| crystal | space group | functional | formation energy from the elements [eV/atom] |
|---|---|---|---|
| CdNi2O3 | P-3m1 | r2SCAN+U | -1.21 |
| trigonal Ta₃C₂N | P3̄m1 | DFT (r2SCAN) | -0.80 |